Simulation summary

Compound, Space group, Theory, Remark, net magnetization [μB per atom]
cubic CdCu4Er, No. 216, DFT-PBE, 4f moments left out, 0.00
tetragonal Al2Pt5Y, No. 139, DFT-r2SCAN, -, 0.00
pyrite-type zinc diselenide, -, DFT-r2SCAN, -, 0.00
rhombohedral TcVF6, No. 148, r²SCAN+U+rVV10, -, 0.00
ScVSi, P4/nmm, DFT-PBE, -, 0.14
orthorhombic Sr4SbI5, No. 65, r²SCAN+rVV10, -, 0.00
rhombohedral Ca2Ba2As2Te, No. 166, r²SCAN+rVV10, -, 0.00
Mn3FeSe5, Cm, DFT-r2SCAN, -, 0.00
monoclinic VMgY2O6, No. 14, r²SCAN+U, -, 0.10
monoclinic dirubidium manganese tetrachloride, No. 11, DFT-PBE, -, 0.00
trigonal PtBiSe, No. 164, r²SCAN+rVV10, -, 0.00
cubic chromic fluoride, No. 221, DFT-PBE, -, 0.00
cubic PaRbSe3, No. 221, DFT-PBEsol, -, 0.00
hexagonal InTi3B4, No. 187, DFT-PBE, -, 0.00
Zr3Mo2Ge3B, P63/mcm, DFT-r2SCAN, -, 0.00
LiV2F6, R3, DFT-r2SCAN, the magnetic order is undecided, 0.56